Simulation summary

neodymium copper oxide Nd$_2$CuO$_4$ (space group I4/mmm), (100) surface plane, 3.9 Å film / SevenNet-l3i5 (machine-learned potential) / surface energy σ: 0.96 J/m²